Computed values

We ran vdW-DF-C09 on TiCr3CuTe8 in R3m (remark: doubtful: it includes the strain energy of another functional's geometry) and found that its energy of mixing from Ti4CuTe8 and Cr4CuTe8 in the F-43m structure is -0.189 meV/atom. When orthorhombic Ti₂Cr₂CuTe₈ in Imm2, orthorhombic is calculated with vdW-DF-C09 (remark: doubtful: it includes the strain energy of another functional's geometry), the energy of mixing from Ti4CuTe8 and Cr4CuTe8 in the F-43m structure is -2.891 meV/atom.